First-principles data

Measurements on As2O3 (monoclinic, P21/c) find a band gap of 4.0 eV. At the B3LYP level, orthorhombic arsenic trioxide (As$_{2}$O$_{3}$) (space group Pccn, #56) shows a calculated VBM–CBM gap of 4.49 eV.
According to r2SCAN, ZrHfS4 (space group R-3m) (on the lattice of ZrTiS4) has a calculated VBM–CBM gap of 0.00 eV.
Measurements on CuZn (Pm-3m) find a band gap of 0 eV (metallic, no gap). According to LDA, beta-brass (CuZn) (space group Pm-3m) has a calculated VBM–CBM gap of 0.00 eV.
As measured, AlAs (cubic, F-43m) has a band gap of 2.16 eV (indirect). According to LDA, wurtzite aluminum arsenide has a calculated VBM–CBM gap of 1.72 eV.